clean C54 TiSi$_2$(001) versus amorphous SiO$_2$ with 4.1 OH groups per nm², initial uptake of bis(2,4-dimethylpentadienyl)ruthenium with no inhibitor, precursor pressure at the surface 10 Pa | transition-state theory on optB88-vdW//r2SCAN+rVV10 (no better than guessing on published processes) (remark: r2SCAN+rVV10 missed its lab check on sticking probabilities; first steps on ideal surfaces, not a film's selectivity; one patch of a glass that a learned potential made; the limits are for a further step that takes 1 s or no time; the slab has a lower form; this approach missed its lab check on selectivity; uptake on SiO2 is rough; uptake on TiSi2(001) may be too high) | lower limit of log10 of the uptake rate on TiSi$_2$(001) over that on SiO$_2$ at 150 °C: 0.0 | upper limit of the base-10 logarithm of the uptake rate on TiSi$_2$(001) relative to SiO$_2$ at 150 °C: 6.0